1. OH adsorbed on bare Al(111), coverage 0.91 per nm², intact: r2SCAN+rVV10 shortest bond from adsorbate O to surface Al 2.03 Å, largest change in O-H bond length on adsorption -0.002 Å
2. SiMe3(OH) adsorbed on bare α-Al2O3(0001), coverage 0.73 per nm², intact: r2SCAN+rVV10 (remark: at best metastable, as a reacted form is lower in r2SCAN+rVV10) shortest bond from adsorbate O to surface Al 1.88 Å, largest change in Si-O bond length on adsorption 0.074 Å, largest change in Si-C bond length on adsorption -0.019 Å
3. CF₃C(O)CC(CF)O adsorbate on the aluminum-terminated (001) face of θ-CuAl₂: rev-vdW-DF2 (remark: the surface itself rearranges; some starts fell apart, so it may be short-lived) shortest bond from adsorbate O to surface Al 1.79 Å, shortest bond from adsorbate C to surface Al 1.94 Å, shortest bond from adsorbate F to surface Al 1.90 Å, longest O-C bond length within the adsorbate 1.35 Å, longest C-C bond length within the adsorbate 1.53 Å, longest C-F bond length within the adsorbate 1.59 Å
4. PO on the Al/Ni-terminated (110) surface of NiAl: rev-vdW-DF2 shortest bond from adsorbate O to surface Al 1.82 Å, shortest bond from adsorbate P to surface Ni 2.25 Å, shortest bond from adsorbate P to surface Al 2.59 Å, O-P bond length within the adsorbate 1.63 Å